First-principles data

Within PBEsol, beryllium-site nickel in wurtzite beryllium monoxide (substituted fraction x = 1/36) is found to have a M_tot per cell of 2 μB and a largest local magnetic moment (spin contribution) of 1.449 μB.
Oxygen-site phosphorus (site 1 of 2) in CdBi₂PbO₆ (space group R3) (substituted fraction x = 1/24) was studied in r²SCAN+rVV10, where its M_tot per cell equals 1 μB and its largest local magnetic moment (spin contribution) equals 0.309 μB.
Selenium-site phosphorus (next to 3 Ge) in ordered Sn₀.₅Ge₀.₅SSe (space group P3m1) (substituted fraction x = 1/8) was studied in r²SCAN+rVV10, where its M_tot per cell equals 1 μB and its largest local magnetic moment (spin contribution) equals 0.394 μB.
Within optB88-vdW, Nb substituting for Ti in ZrTiSi2O8 (space group Cm) (1 in 4) (remark: doubtful: the moment doesn't fit the electron count, so bands are partly filled on this k-mesh) is found to have a M_tot per cell of 0.848 μB and a largest local magnetic moment (spin contribution) of 0.402 μB.
Within r2SCAN, zinc-site aluminum in Sr₂ZnNSb (space group P2₁/m) (substituted fraction x = 1/8) is found to have a M_tot per cell of 1 μB and a largest local magnetic moment (spin contribution) of 0.038 μB.
Within AM05, a neutral vacant magnesium site in MgGa₂SnN₄ (space group Pm) (32-atom host supercell) is found to have a M_tot per cell of 2 μB and a largest local magnetic moment (spin contribution) of 0.475 μB.
Within r²SCAN+D3(BJ), oxygen-site hydrogen in Be₂BO₃F (space group R3̄c) (substituted fraction x = 1/18) is found to have a M_tot per cell of 1 μB and a largest local magnetic moment (spin contribution) of 0.042 μB.
Within MS1, Ni substituting for Cu in chalcopyrite CuInSe2 (space group I-42d) (25% Ni) is found to have a M_tot per cell of 1.042 μB and a largest local magnetic moment (spin contribution) of 0.919 μB.